{"formula": "rhombohedral lanthanum yttrium aluminum oxide (LaYAl2O6)", "sg": "R32", "case": "-3% (10-10) biaxial strain", "xc": "MACE-MPA-0 (machine-learned potential)", "remark": "doubtful: the cells may differ in a second way, such as a distortion that only some of them made, so their differences needn't come from the stated change", "strain energy Es [meV/atom]": 25.34}
{"formula": "trigonal Al3As5In3P", "sg": "P3m1", "case": "(0001)-plane biaxial strain: +3%, cell clamped out of plane", "xc": "LDA", "strain energy Es [meV/atom]": 21.06, "half-trace of the in-plane stress tensor (compression negative) [GPa]": 4.339}
{"formula": "RbAlO2", "sg": "Pna21", "case": "-1% biaxial strain in the (001) plane", "xc": "PBE", "strain energy Es [meV/atom]": 1.275, "half-trace of the in-plane stress tensor (compression negative) [GPa]": -1.137}
{"formula": "orthorhombic ordered Ta0.75Nb0.25S2", "sg": "Pmm2", "case": "(010)-plane biaxial strain: +1%, cell clamped out of plane", "xc": "PBE+D3(BJ)", "strain energy Es [meV/atom]": 2.559, "half-trace of the in-plane stress tensor (compression negative) [GPa]": 2.535}
{"formula": "orthorhombic Mn-Pt-Cu compound Mn6Pt5Cu", "sg": "Pmmm", "case": "(010)-plane biaxial strain: -2.4%, cell clamped out of plane", "xc": "MACE-MPA-0 (machine-learned potential)", "strain energy Es [meV/atom]": 19.24, "half-trace of the in-plane stress tensor (compression negative) [GPa]": -9.022}
{"formula": "wurtzite CdSe", "sg": "P63mc", "case": "-0.8% biaxial strain in the (11-20) plane", "xc": "PBEsol", "strain energy Es [meV/atom]": 0.905, "half-trace of the in-plane stress tensor (compression negative) [GPa]": -0.534}
{"formula": "eta-AuSn4", "sg": "Ccce", "case": "-2.25% (001) biaxial strain", "xc": "PBE+D3(BJ)", "remark": "doubtful", "strain energy Es [meV/atom]": 8.576}
{"formula": "WSn3S8", "sg": "R-3m", "case": "-2.4% biaxial strain in the (0001) plane", "xc": "PET-OMAD-S (machine-learned potential)", "strain energy Es [meV/atom]": 5.880, "half-trace of the in-plane stress tensor (compression negative) [GPa]": -1.837}